Computed values

Calculations on LiMoS2 in P-1 with r²SCAN shifted to the HSE06 gap yield a static refractive index n(0) of 3.44, an optical permittivity ε_opt of 11.8, a refractive index at 589 nm of 4.48, a zero-frequency electronic birefringence Δn(0) of 0.930, an optical birefringence at 589 nm of 2.459 and an optical absorption edge at 1 μm⁻¹ (direct transitions only) of 1.68 eV. Calculations on cubic TaPtAl in No. 216 with r²SCAN shifted to the HSE06 gap yield a static refractive index n(0) of 4.23, an optical permittivity ε_opt of 17.9, a refractive index at 589 nm of 5.20, an optical absorption edge at 1 μm⁻¹ (direct transitions only) of 1.21 eV, a calculated absorption onset energy minus bandgap of 0.00 eV and an optical absorption edge at 10 μm⁻¹ (direct transitions only) of 1.66 eV.